Simulation summary

r2SCAN gives interstitial Mo in ScAl7N8 (Cm) (an ordered alloy) a distance between Mo and its nearest neighbor N in the -3 charge state of 2.15 Å.